When NbSeF2 in P4/mmm is calculated with GGA-PBE, the elastic modulus C13 is 18.57 GPa, the elastic modulus C33 is 281.6 GPa, the elastic modulus C44 is 25.11 GPa, the Voigt-Reuss-Hill Poisson ratio ν_VRH is 0.310, the vL (polycrystal) is 5.922 km s⁻¹ and the polycrystalline shear wave velocity is 3.108 km s⁻¹. When hexagonal MoTiN2 in P-6m2 is calculated with GGA-PBEsol, the elastic modulus C13 is 146.1 GPa, the elastic modulus C33 is 762.4 GPa, the elastic modulus C44 is 222.2 GPa, the Voigt-Reuss-Hill Poisson ratio ν_VRH is 0.221, the vL (polycrystal) is 9.267 km s⁻¹ and the polycrystalline shear wave velocity is 5.547 km s⁻¹. We ran LDA on tetragonal InSc2YN4 in I-4m2 and found that its elastic modulus C13 is 116.4 GPa, its elastic modulus C33 is 367.3 GPa, its elastic modulus C44 is 138.0 GPa, its Voigt-Reuss-Hill Poisson ratio ν_VRH is 0.227, its vL (polycrystal) is 7.909 km s⁻¹ and its polycrystalline shear wave velocity is 4.703 km s⁻¹. When trigonal ordered In0.75Ga0.25Se0.75S0.25 in P3m1 is calculated with PBE+D3(BJ), the elastic modulus C13 is 12.82 GPa, the elastic modulus C33 is 34.59 GPa and the elastic modulus C44 is 9.96 GPa. When hexagonal ordered W0.5Mo0.5SSe in P-6m2 is calculated with GFN1-xTB (tight binding), the elastic modulus C13 is 11.89 GPa, the elastic modulus C33 is 78.12 GPa, the elastic modulus C44 is 9.31 GPa and the Voigt-Reuss-Hill Poisson ratio ν_VRH is 0.266. We ran GGA-PBE on rhombohedral InYN2 in R-3m and found that its elastic modulus C13 is 80.99 GPa, its elastic modulus C33 is 284.4 GPa, its elastic modulus C44 is 60.90 GPa, its Voigt-Reuss-Hill Poisson ratio ν_VRH is 0.290, its vL (polycrystal) is 6.097 km s⁻¹ and its polycrystalline shear wave velocity is 3.315 km s⁻¹. When rhombohedral ordered HgS0.5Se0.5 in R-3m is calculated with GGA-PBE, the elastic modulus C13 is 48.13 GPa, the elastic modulus C33 is 88.15 GPa, the elastic modulus C44 is 15.05 GPa, the Voigt-Reuss-Hill Poisson ratio ν_VRH is 0.376, the vL (polycrystal) is 3.012 km s⁻¹ and the polycrystalline shear wave velocity is 1.345 km s⁻¹. We ran vdW-DF-cx on trigonal YI in P-3m1 and found that its elastic modulus C13 is 9.96 GPa, its elastic modulus C33 is 45.07 GPa, its elastic modulus C44 is 10.30 GPa and its Voigt-Reuss-Hill Poisson ratio ν_VRH is 0.275. We ran PBE+D3(BJ) on HfZrSn2S8 in P3m1 and found that its elastic modulus C13 is 10.42 GPa, its elastic modulus C33 is 36.32 GPa, its elastic modulus C44 is 8.46 GPa and its Voigt-Reuss-Hill Poisson ratio ν_VRH is 0.244. We ran GGA-PBEsol on Mg6S2Se3Te in P3m1 and found that its elastic modulus C13 is 33.80 GPa, its elastic modulus C33 is 76.48 GPa, its elastic modulus C44 is 12.10 GPa, its Voigt-Reuss-Hill Poisson ratio ν_VRH is 0.361, its vL (polycrystal) is 4.705 km s⁻¹ and its polycrystalline shear wave velocity is 2.195 km s⁻¹. When trigonal ordered CuCl0.75Br0.25 in P3m1 is calculated with GFN1-xTB (tight binding), the elastic modulus C13 is 46.11 GPa, the elastic modulus C33 is 84.47 GPa, the elastic modulus C44 is 10.10 GPa, the Voigt-Reuss-Hill Poisson ratio ν_VRH is 0.401, the vL (polycrystal) is 4.175 km s⁻¹ and the polycrystalline shear wave velocity is 1.701 km s⁻¹. When tetragonal ordered Cd0.8Mg0.2Se in I-4m2 is calculated with PBEsol+D3(BJ), the elastic modulus C13 is 50.23 GPa, the elastic modulus C33 is 64.30 GPa, the elastic modulus C44 is 20.60 GPa, the Voigt-Reuss-Hill Poisson ratio ν_VRH is 0.384, the vL (polycrystal) is 3.761 km s⁻¹ and the polycrystalline shear wave velocity is 1.632 km s⁻¹. We ran LDA on tetragonal Zr2CN in P4/mmm and found that its elastic modulus C13 is 112.0 GPa, its elastic modulus C33 is 576.5 GPa, its elastic modulus C44 is 170.5 GPa, its Voigt-Reuss-Hill Poisson ratio ν_VRH is 0.209, its vL (polycrystal) is 8.550 km s⁻¹ and its polycrystalline shear wave velocity is 5.186 km s⁻¹. We ran r²SCAN+D3(BJ) on hexagonal ordered W0.5Mo0.5SeTe in P-6m2 and found that its elastic modulus C13 is 11.60 GPa, its elastic modulus C33 is 51.21 GPa and its elastic modulus C44 is 18.58 GPa. When tetragonal TiSnSi2O8 in I-4m2 is calculated with GGA-PBEsol, the elastic modulus C13 is 155.2 GPa, the elastic modulus C33 is 450.0 GPa, the elastic modulus C44 is 89.26 GPa, the Voigt-Reuss-Hill Poisson ratio ν_VRH is 0.309, the vL (polycrystal) is 8.583 km s⁻¹ and the polycrystalline shear wave velocity is 4.513 km s⁻¹. When K2ClF in P4/mmm is calculated with LDA, the elastic modulus C13 is 8.73 GPa, the elastic modulus C33 is 67.00 GPa, the elastic modulus C44 is 8.32 GPa, the Voigt-Reuss-Hill Poisson ratio ν_VRH is 0.281, the vL (polycrystal) is 4.502 km s⁻¹ and the polycrystalline shear wave velocity is 2.486 km s⁻¹. We ran GGA-PBEsol on rhombohedral ordered Mg0.5Zn0.5GeO3 in R3 and found that its elastic modulus C13 is 88.25 GPa, its elastic modulus C33 is 270.6 GPa, its elastic modulus C44 is 55.64 GPa, its Voigt-Reuss-Hill Poisson ratio ν_VRH is 0.303, its vL (polycrystal) is 7.148 km s⁻¹ and its polycrystalline shear wave velocity is 3.803 km s⁻¹. When trigonal ordered GaTe0.75S0.25 in P3m1 is calculated with PBE+D3(BJ), the elastic modulus C13 is 11.67 GPa, the elastic modulus C33 is 39.30 GPa, the elastic modulus C44 is 10.16 GPa and the Voigt-Reuss-Hill Poisson ratio ν_VRH is 0.250. We ran LDA on trigonal ordered AlP0.25As0.75 in P3m1 and found that its elastic modulus C13 is 37.80 GPa, its elastic modulus C33 is 160.8 GPa, its elastic modulus C44 is 34.86 GPa, its Voigt-Reuss-Hill Poisson ratio ν_VRH is 0.267, its empirical-model Hv is 6.478 GPa and its vL (polycrystal) is 6.231 km s⁻¹. We ran GGA-PBEsol on rhombohedral ordered Ga0.2Al0.8Sb in R3m and found that its elastic modulus C13 is 28.39 GPa, its elastic modulus C33 is 103.5 GPa, its elastic modulus C44 is 26.07 GPa, its Voigt-Reuss-Hill Poisson ratio ν_VRH is 0.267, its empirical-model Hv is 4.447 GPa and its vL (polycrystal) is 4.541 km s⁻¹. We ran WC on rhombohedral Pb2CGe in R3m and found that its elastic modulus C13 is 35.73 GPa, its elastic modulus C33 is 96.95 GPa and its elastic modulus C44 is 18.44 GPa. When rhombohedral AlLiSe2 in R-3m is calculated with LDA, the elastic modulus C13 is 22.39 GPa, the elastic modulus C33 is 88.71 GPa, the elastic modulus C44 is 32.29 GPa, the Voigt-Reuss-Hill Poisson ratio ν_VRH is 0.206, the vL (polycrystal) is 5.052 km s⁻¹ and the polycrystalline shear wave velocity is 3.073 km s⁻¹. We ran GGA-PBE on trigonal SnSi2C3 in P3m1 and found that its elastic modulus C13 is 58.69 GPa, its elastic modulus C33 is 430.3 GPa and its elastic modulus C44 is 112.2 GPa. When tetragonal Ti2SnPbO6 in P4/mmm is calculated with GGA-PBEsol, the elastic modulus C13 is 126.7 GPa, the elastic modulus C33 is 319.1 GPa, the elastic modulus C44 is 95.12 GPa, the Voigt-Reuss-Hill Poisson ratio ν_VRH is 0.285, the vL (polycrystal) is 6.652 km s⁻¹ and the polycrystalline shear wave velocity is 3.646 km s⁻¹. When trigonal TlCsCl2 in P-3m1 is calculated with GGA-PBE, the elastic modulus C13 is 10.62 GPa, the elastic modulus C33 is 28.66 GPa, the elastic modulus C44 is 7.75 GPa, the Voigt-Reuss-Hill Poisson ratio ν_VRH is 0.321, the vL (polycrystal) is 2.306 km s⁻¹ and the polycrystalline shear wave velocity is 1.184 km s⁻¹. When tetragonal ordered PbHf0.5Ti0.5O3 in P4/mmm is calculated with GGA-PBEsol, the elastic modulus C13 is 107.9 GPa, the elastic modulus C33 is 335.1 GPa and the elastic modulus C44 is 83.87 GPa. When AlSb (F-43m) is measured, the Knoop hardness is 400 kgf/mm² and the longitudinal speed of sound is 4.85 km/s (298 K). When AlSb (zincblende, F-43m) is measured, the Poisson's ratio is 0.33. When wurtzite AlSb is calculated with GGA-PBEsol, the elastic modulus C13 is 27.32 GPa, the elastic modulus C33 is 110.1 GPa, the elastic modulus C44 is 22.44 GPa, the Voigt-Reuss-Hill Poisson ratio ν_VRH is 0.279, the empirical-model Hv is 4.227 GPa and the vL (polycrystal) is 4.654 km s⁻¹. We ran GGA-PBEsol on tetragonal GaNaSe2 in I4/mcm and found that its elastic modulus C13 is 11.12 GPa, its elastic modulus C33 is 104.6 GPa, its elastic modulus C44 is 13.16 GPa and its Voigt-Reuss-Hill Poisson ratio ν_VRH is 0.295. We ran GGA-PBEsol on hexagonal Pt3Mg2O8 in P6_3mc and found that its elastic modulus C13 is 91.50 GPa, its elastic modulus C33 is 134.0 GPa, its elastic modulus C44 is 42.00 GPa, its Voigt-Reuss-Hill Poisson ratio ν_VRH is 0.321, its vL (polycrystal) is 4.978 km s⁻¹ and its polycrystalline shear wave velocity is 2.556 km s⁻¹. When hexagonal ordered In0.5Ga0.5S in P-6m2 is calculated with PBE+D3(BJ), the elastic modulus C13 is 11.60 GPa, the elastic modulus C33 is 40.10 GPa, the elastic modulus C44 is 9.98 GPa and the Voigt-Reuss-Hill Poisson ratio ν_VRH is 0.257. When rhombohedral YLiTe2 in R-3m is calculated with LDA, the elastic modulus C13 is 22.86 GPa, the elastic modulus C33 is 62.81 GPa, the elastic modulus C44 is 21.91 GPa, the Voigt-Reuss-Hill Poisson ratio ν_VRH is 0.244, the vL (polycrystal) is 3.660 km s⁻¹ and the polycrystalline shear wave velocity is 2.131 km s⁻¹. We ran GGA-PBE on rhombohedral Ag3LiO2 in R-3m and found that its elastic modulus C13 is 59.87 GPa, its elastic modulus C33 is 85.10 GPa and its elastic modulus C44 is 7.37 GPa.